CsTlF2 (P4/nmm) was studied in r²SCAN+rVV10, where its calculated energy band gap equals 4.2 eV. Within r²SCAN, BaRh2 (Fd-3m) is found to have a site magnetic moment (max.) of 0.30 μ_B, a spontaneous magnetization of 0.11 T, an abs(P(E<sub>F</sub>)) of 30 % and a ferromagnetic stabilization energy relative to the lowest competing magnetic order of 4 meV per magnetic atom. Within PBEsol, Si: silicon with 1 F and 2 Si added, structure 61b286 is found to have an energy change from the start of -0.88 eV. Within HSE06, Li2O (Fm-3m) is found to have a calculated lowest direct bandgap of 7.16 eV. Within r²SCAN, Li<sub>2</sub>IrZn (F-43m, no. 216) is found to have an average volume per atom of 13 Å³/atom. The (001) surface of Pd2Pt3Ga (C2/m) was studied in r²SCAN, where its work function Φ equals 5.6 eV. Within r²SCAN+rVV10, CuInSiTe<sub>4</sub> (I-4, no. 82) is found to have an average volume per atom of 31 Å³/atom. Within HSE06, Na<sub>3</sub>Li(CO<sub>3</sub>)<sub>2</sub> (C2/m, no. 12) is found to have a calculated lowest direct bandgap of 6.36 eV. CuIrO<sub>2</sub> (P6<sub>3</sub>/mmc, no. 194) was studied in r²SCAN, where its average volume per atom equals 12 Å³/atom. Within r²SCAN, WSe2: monolayer WSe2 with 2 Nb added, and 1 Se and 2 W removed, structure 71b864 is found to have an energy change from the start of -0.41 eV. H3CO–Si(O)(O)–NH–Si–F dimers at −1% strain was studied in PBE, where its E<sub>strain</sub> + E<sub>steric</sub> equals 0.39 eV per dimer and its ionization energy equals 4.13 eV. Within r²SCAN, Rh2GaSn3 (Cmmm) is found to have a magnetization M of 0.0 μ_B/atom.